r2SCAN meta-GGA run on TiAuGa (space group P63/mmc) finished: states at Fermi level with spin-orbit coupling = 0.56 per eV per atom
r2SCAN meta-GGA run on MgPtZn (space group P-62m) finished: states at Fermi level with spin-orbit coupling = 0.30 per eV per atom, cohesive energy with spin-orbit coupling = 3.40 eV/atom